Computed values

Calculations on CaLa (space group P4/nmm) with MACE-MPA-0 (machine-learned potential) yield an E_f of 0.02 eV/atom.